monoclinic P21/c ZrO2 with 3.12% cation-site Sr doping and 1.56% of O sites vacant for charge compensation, film constrained in plane to the (001) net of the polar phase, biaxially strained by 0%, own lowest-energy orientation, alloy modeled by one Zr31SrO63 SQS / r2SCAN+rVV10 / mean Born effective charge of Sr 2.69 e / mean Born effective charge of Zr 5.27 e / mean Born effective charge of O -2.64 e
monoclinic P21/c Hf0.5Zr0.5O2 with 3.12% cation-site Sr doping and 1.56% of O sites vacant for charge compensation, film constrained in plane to the (001) net of the polar phase, biaxially strained by +1%, own lowest-energy orientation, alloy modeled by one Zr16Hf15SrO63 SQS / r2SCAN+rVV10 / mean Born effective charge of Sr 2.66 e / mean Born effective charge of Hf 5.15 e / mean Born effective charge of Zr 5.22 e / mean Born effective charge of O -2.59 e
monoclinic (P21/c) HfO2 with Sr on 6.25% of the cation sites and compensating vacancies on 3.12% of the O sites, clamped to the polar phase's (001) plane at -2% biaxial strain, in its own lowest orientation, one quasi-random Hf30Sr2O62 cell / r2SCAN+rVV10 / mean Born effective charge of Sr 2.65 e / mean Born effective charge of Hf 5.09 e / mean Born effective charge of O -2.55 e
tetragonal P42/nmc ZrO2 with Sr substituting 6.25% of the cation sites and charge-compensating vacancies on 3.12% of the O sites, film constrained in plane to the (111) net of the polar phase, biaxially strained by +2%, own lowest-energy orientation, alloy modeled by one Zr30Sr2O62 SQS / r2SCAN+rVV10 (remark: the tetragonal cell is distorted, and is tetragonal only on average) / mean Born effective charge of Sr 2.56 e / mean Born effective charge of Zr 5.34 e / mean Born effective charge of O -2.66 e